Compound & Space group & System & Method & Remark & Work function Φ [eV] \\
\hline
Hf$_4$IrRu$_3$ & - & film with its surfaces parallel to the (100) planes, film thickness ~11 Å, {110}-oriented with respect to the parent cubic axes, Fe in place of the outermost Ru & mBEEF & doubtful & 4.35 \\
AgCo$_3$Cu$_3$ & R3m, #160 & (11-20) slab, slab thickness = 6.4 Å & LDA & - & 4.36 \\
La3PdSn3Ge2 & P-62m & (10-10) surface, 6.6 Å film & r2SCAN & - & 2.43 \\
Au$_2$Ga$_2$LaZn & P-3m1, #164 & (11-20) slab, slab thickness = 4.4 Å & r2SCAN & - & 4.22 \\
GeNi$_4$SiSr$_2$ & P-3m1, #164 & (10-10) slab, slab thickness = 7.0 Å & HISS & - & 2.97 \\
Hf$_2$Se$_3$ & P2$_1$/m, #11 & (110) slab, slab thickness = 12.7 Å & LDA & doubtful: the cell's symmetry or starting geometry may have kept it from a lower structure & 3.68 \\
TaPtS2Se2 & Cm & sheet, 3 layers & LDA & doubtful & 5.01 \\
LiNi$_2$Si & Fm-3m, #225 & (110) slab, slab thickness = 3.9 Å & mBEEF & - & 3.93 \\
As$_2$SrZn$_2$ & - & film with its surfaces parallel to the (100) planes, ≈8-Å-thick layer with the outermost As substituted by Sb, indices in the ordered crystal's lattice basis & LDA & - & 3.66 \\
AlLa$_3$Zn$_2$ & P4/mmm, #123 & (110) slab, slab thickness = 13.0 Å & HSE06 & - & 3.06 \\
CTi$_4$ & R-3m, #166 & (10-11) slab, slab thickness = 7.7 Å & r2SCAN+D3(BJ)-ATM & - & 3.18 \\
Zr2InAl & I4/mmm & (100) surface, 8.6 Å film & r2SCAN & - & 3.84 \\